Task: estimate the r2SCAN meta-GGA result for P substituting for Te (P_Te) (8-fold site) in Ni6GeTe2 (I4mm) (1 out of 8).
Answer: density of states N(E) averaged over approximately EF ± 0.4 eV 0.587 states/eV per atom

Task: estimate the HSE06 hybrid DFT result for As substituting for Ge (As_Ge) (6-fold site) in hafnium digermanide (C2/c) (1 out of 20).
Answer: density of states N(E) averaged over approximately EF ± 0.4 eV 0.280 states/eV per atom